First-principles data

Fm-3m TbN(100) on P-43m Cu3NbS4(100) by r2SCAN+rVV10 with HSE06 band edges (remark: 4f levels left out) -> valence band discontinuity ΔE$_v$ (positive if higher in the film) 1.50 eV, conduction band discontinuity ΔE$_c$ (positive if higher in the film) -0.344 eV
P63/mmc Ti2InN(0001) on I-42d AgInSe2(103) by r2SCAN+rVV10 -> minimum distance across the interface d$_{min}$ 2.51 Å, interface dipole potential -0.422 eV
Gd$_3$BiO$_3$(20-1) (C2/m) on a CaAl$_4$O$_7$(110) (C2/c) substrate by r2SCAN+rVV10 -> interface separation energy 1.64 J/m2, minimum distance across the interface d$_{min}$ 2.26 Å, interface dipole potential 1.48 eV
C2/c SrGa4O7(100) on Pna21 BeSiN2(100) by r2SCAN+rVV10 -> interface separation energy 2.95 J/m2, minimum distance across the interface d$_{min}$ 1.61 Å, interface dipole potential 1.79 eV
BeGeAs2 (space group I-42d), (111) surface by r2SCAN+rVV10 (remark: may be polar) -> surface energy 1.19 J/m2
TaC(100) (Fm-3m) on a ZrSiO$_4$(100) (I4$_1$/amd) substrate by r2SCAN+rVV10 -> minimum distance across the interface d$_{min}$ 2.18 Å, interface dipole potential -0.404 eV
Pnma NiGe(011) on Pnma TiSi(001) by r2SCAN+rVV10 -> interface separation energy 2.15 J/m2, minimum distance across the interface d$_{min}$ 2.31 Å, ΔΦ (film relative to the substrate) 0.822 eV
Ag(111) (Fm-3m)/As$_2$O$_5$(101) (P2$_1$2$_1$2$_1$) interface by r2SCAN+rVV10 with HSE06 band edges (remark: this method failed a lab check: a barrier's change between two metals on one substrate) -> Schottky barrier height for electrons 0.380 eV, Schottky barrier height for holes 3.41 eV
Bi(0001) (R-3m) on a SrMoO$_4$(001) (I4$_1$/a) substrate by r2SCAN+rVV10 (remark: this method failed a lab check: work of separation) -> interface separation energy 0.288 J/m2
CaS(100) (Fm-3m)/PrSF(001) (P4/nmm) junction by r2SCAN+rVV10 with HSE06 band edges (remark: 4f levels left out) -> valence band discontinuity ΔE$_v$ (positive if higher in the film) 0.236 eV, conduction band discontinuity ΔE$_c$ (positive if higher in the film) 1.55 eV
monolayer SnSe/Td-MoTe$_2$ interface by r2SCAN+rVV10 -> unrelaxed work of separation W$_{sep}$ 0.374 J/m2, out-of-plane spacing between the 2D layer and the electrode 3.10 Å, contact work function 4.78 eV, VL shift on addition of the two-dimensional layer -0.122 eV
monolayer ZrS2 on TiSe2 by r2SCAN+rVV10 with HSE06 band edges (remark: this method failed a lab check: a barrier's change between two contacts, against spectra) -> Schottky barrier height for electrons 0.465 eV, Schottky barrier height for holes 1.52 eV
CaHfO$_3$/Ca$_{0.5}$Pb$_{0.5}$HfO$_3$, (001) orientation, at the in-plane lattice constant of KNbO$_3$ by a dielectric-dependent hybrid + spin-orbit coupling -> valence band discontinuity ΔE$_v$ (positive if higher in the first layer) -1.41 eV, theoretical band gap E$_g$ of the first layer 6.68 eV, theoretical band gap E$_g$ of the second layer 4.34 eV
CaGeN$_2$(100) (I-42d)/TiS$_3$(101) (P2$_1$/m) junction by r2SCAN+rVV10 with HSE06 band edges -> valence band discontinuity ΔE$_v$ (positive if higher in the film) -1.07 eV, conduction band discontinuity ΔE$_c$ (positive if higher in the film) 1.85 eV
vertical MoTeS/WSeTe heterostructure of monolayers by r2SCAN+rVV10 with HSE06 band edges (remark: unreliable, as it has next to no gap; this method failed a lab check: barrier for holes) -> valence band discontinuity ΔE$_v$ (positive if higher in the bottom layer) 1.29 eV
P6/mmm SrPd5(10-10) on P4mm BaTiO3(100), fit 2 by r2SCAN+rVV10 with HSE06 band edges (remark: this method failed a lab check: a barrier's change between two metals on one substrate) -> Schottky barrier height for electrons 0.0651 eV, Schottky barrier height for holes 3.22 eV